Calculated properties

When Rh(110) with one top-layer Rh atom replaced by N (N moves off-site on relaxation) is calculated with rev-vdW-DF2 (remark: metastable, as the impurity lies lower away from the site), the vertical position of N above the clean surface's outermost atoms is 0.12 Å, the off-site relaxation distance of nitrogen is 2.12 Å, the d_min(N–Rh) is 1.86 Å, the net charge on nitrogen (Bader partitioning) is -0.65 e and the largest atomic displacement in the host lattice is 0.22 Å.